DFT results

NbWIr2 (Pmmm), neutral W vacancy, 32-atom cell, from the pure elements / HSE (remark: doubtful: it includes the strain energy of another functional's geometry) / formation energy: 3.40 eV
α-cristobalite GeO$_2$ (P4$_1$2$_1$2, no. 92), Sn$_\text{Ge}$ center, 1 in 8 / r²SCAN / substitutional energy: 0.97 eV
(110)-oriented Ca$_3$CuN$_2$O surface (P4/mmm, no. 123), 12.3 Å film / HISS (remark: doubtful: it includes the strain energy of another functional's geometry) / surface formation energy: 0.62 J/m²
PtVMoSe6 (Cm), sheet, 2 layers / r2SCAN+rVV10+SOC / cleaving energy: 0.48 J/m²
Cd$_2$HgZn$_3$S$_6$ (P3m1, no. 156), Cu$_\text{Zn}$ center (site 1 of 3), 1 in 12 / HSE (remark: doubtful) / M$_{tot}$ per cell: 0.000 μ_B / highest spin magnetic moment among all atomic sites: 0.036 μ_B
Cr$_3$Pd$_2$, (110) slab, about 8 Å thick / optPBE-vdW / work function: 4.98 eV
(100)-oriented CoNi$_4$ surface (C2/m, no. 12), 10.6 Å film / r2SCAN-L / total magnetic moment per atom: 0.90 μ_B/atom
Li$_5$CrCl$_8$ (Cmmm, no. 65), neutral V$_\text{Cl}$ center (next to 5 Li), 28-atom cell / DFT-LDA / calculated width of the largest electronic gap close to E$_F$: 1.499 eV / calculated occupied-unoccupied gap: 0.000 eV
Y$_2$Zn$_3$Ge (Fmmm, no. 69), neutral Ne$_\text{i}$ center, 36-atom cell, from the pure elements / GGA-PBEsol / formation energy: 2.88 eV
(110)-oriented TiNi$_2$Cu surface (P4/mmm, no. 123), 4.3 Å film / r²SCAN / work function: 4.52 eV
BaCa$_4$Mg (P4/mmm, no. 123) / r²SCAN / near-Fermi-level density of states (DOS, window half-width ≈ 0.4 eV): 1.106 states/eV per atom
Ba$_4$BO$_7$ (P1, no. 1), close pair / mBEEF (remark: doubtful: it includes the strain energy of another functional's geometry) / E$_{int}$ of the pair (< 0 for attraction): 4.939 eV